Computed values

r2SCAN meta-GGA predicts that Fe2PtAu (#123) has a plasma frequency of 6.49 eV, a rms Fermi velocity of 5.94 ×10⁵ m/s, a resistivity times mean free path of 8.96 ×10⁻¹⁶ Ω m², a lowest plasma frequency of 5.92 eV, a highest plasma frequency of 6.76 eV and a resistivity times mean free path along best axis of 7.68 ×10⁻¹⁶ Ω m².